{"formula": "PbSnSSe", "sg": "R3m, No. 160", "xc": "rev-vdW-DF2", "atomic volume [Å^3/atom]": 27.8}
{"formula": "LiCaAs", "sg": "P63/mmc, No. 194", "case": "on the lattice of LiSrAs", "xc": "WC", "theoretical bandgap [eV]": 1.14}
{"formula": "HfNbC2", "sg": "R-3m, No. 166", "case": "+3% biaxial strain in the (11-20) plane, other dimensions held", "xc": "rSCAN", "remark": "doubtful: the average over energy may be far from the value at the Fermi level itself, and can even change the other way", "electronic DOS in a window of about ±0.2 eV centered on the Fermi energy [states/eV per atom]": 0.335}
{"formula": "GaB2P3", "sg": "P3m1, No. 156", "xc": "GW (G0W0 from r²SCAN)", "theoretical bandgap [eV]": 0.92}
{"formula": "NaGaSe2", "sg": "I-42d", "xc": "LDA", "theoretical smallest valence-to-conduction band gap at the same k-point [eV]": 1.726}
{"formula": "MnRhPtAl", "sg": "F-43m, No. 216", "xc": "HSE06", "magnetic moment per atom [μB per atom]": 1.27}
{"formula": "PdAgAl2", "sg": "P4/mmm, No. 123", "xc": "PET-OMat-S (machine-learned potential)", "Hill shear modulus [GPa]": 28.36, "Young's modulus (Voigt–Reuss–Hill average) [GPa]": 78.71, "elastic stiffness constant C11 [GPa]": 136.5, "elastic stiffness constant C12 [GPa]": 111.9, "elastic stiffness constant C13 [GPa]": 110.1, "elastic stiffness constant C33 [GPa]": 121.5}
{"formula": "MgHg3O4", "sg": "I4/mmm, No. 139", "xc": "MGGAC", "electronic DOS in a window of about ±0.2 eV centered on the Fermi energy [states/eV per atom]": 0.072}